According to LDA, CuSbBr₄ in P2/m, no. 10 (at 1 GPa) has a maximum distance from Cu to its first-shell neighbors of 2.599 Å and a ΔV/V_0 of -2.595 %.
According to PBE, ordered Hf₀.₅Ti₀.₅NbC₂ in C2/m, no. 12 (+1.2% biaxial strain in the (001) plane) has a N(E) within ~0.2 eV of E_F of 0.326 states/eV per atom, a ΔE vs. the undeformed cell of 6.116 meV/atom and a half-trace of the in-plane stress tensor (compression negative) of 6.925 GPa.
At the GFN1-xTB (tight binding) level, CuAgCl₂ in P3m1, no. 156 (+2.4% biaxial strain in the (0001) plane) shows a m_e* of 0.70 m_0.
According to LDA, TaWMo in Fmm2 (-0.8% biaxial strain in the (001) plane) has a V/N of 15.7 A^3/atom.
According to HSE06@PBE, Ga₆N₅As in R32, no. 155 (at 4.5 GPa) has a computed minimum direct band gap of 1.179 eV.
At the r2SCAN+rVV10 level, Mg3Cd5Se2Te6 in R3m shows a m_e* of 0.20 m_0.
At the GW (G0W0 from PBE) level, ordered LaCl₁.₅Br₁.₅ in Pm, no. 6 (+5.4% shear strain between [010] and [001]) (remark: doubtful) shows a computed E_g of 7.64 eV.
According to rev-vdW-DF2, GeSb₂S₄ in R3m, no. 160 (-0.8% biaxial strain in the (0001) plane) has a cell parameter a of 3.833 Å, a unit-cell parameter c of 38.06 Å, a density of 4.570 g/cc, an average distance from each atom to its closest neighbor of 2.654 Å, a min. S–1NN distance of 2.518 Å and a maximum distance from S to its first-shell neighbors of 2.908 Å.
According to LDA, VTiO₄ in I-4m2, no. 119 has a magnetization M of 0.14 μ_B/atom.
At the HSE03 level, GaSBr in Pmmn, no. 59 shows a computed minimum direct band gap of 2.120 eV.
According to PBEsol, Pt8GeSi7 in Pm (-3% uniaxial strain along [001]) has a V/N of 14.9 A^3/atom.
According to RPBE+SOC, a 2D form of NbWSSe₃ has a N(E) within ~0.2 eV of E_F of 0.610 states/eV per atom.